At the transition-state theory on rev-vdW-DF2//r2SCAN+rVV10 level, the reaction [C6H6N]* + Hf(MeCp)2Me(OMe) → Me* + [C6H6N]Hf(MeCp)2(OMe)* (Hf(MeCp)2Me(OMe) = methoxo(methyl)bis(methylcyclopentadienyl)hafnium) at a full inhibitor layer of aniline (bound by aniline → C6H6N* + ½ H2; 2.7 per nm²) on pristine W(110) (1.48 nm² supercell, gas pressure 10 Pa) (remark: not checked against measurements; an unconfirmed saddle; with estimated vibrations) shows a log10 of the net rate per site in s⁻¹, ignoring competing reactions (150 °C) of -10.6, a log10 of the net rate per site in s⁻¹, ignoring competing reactions (250 °C) of -9.6 and a log10 of the net rate per site in s⁻¹, ignoring competing reactions (350 °C) of -9.3.

At the transition-state theory on r2SCAN+rVV10 level, the reaction Ru(EtCp)2 → Ru(EtCp)* + EtCp* (Ru(EtCp)2 = bis(ethylcyclopentadienyl)ruthenium) at a full inhibitor layer of 1,2,4-triazole (bound by triazole → C2H2N3* + ½ H2; 5.4 per nm²) on pristine Cu(111) (1.48 nm² supercell, gas pressure 10 Pa) (remark: not checked against measurements; a lower path may exist; from a constrained structure, not a true saddle; the final products' energy is unknown; the inhibitors move aside, over an unknown barrier; with estimated vibrations) shows a log10 of the net rate per site in s⁻¹, ignoring competing reactions (150 °C) of -58.4, a log10 of the net rate per site in s⁻¹, ignoring competing reactions (250 °C) of -47.3 and a log10 of the net rate per site in s⁻¹, ignoring competing reactions (350 °C) of -39.8.